Calculated properties

Crystal	Symmetry	System	Theory	Result
Sc4Mg3O8	R-3m, no. 166	wavelength: 633, thickness: 10	r²SCAN	a* (redness/greenness) 29; b* 6; chroma 30; total solar absorptance of a smooth, flat surface 66 %; visible light transmittance of a film 10 nm thick 94 %; hyperbolic bandwidth 0.44 eV
Al2CuAgTe4	I-42m, no. 121	-	HSE06	mean atomic volume 29.1 Å³/atom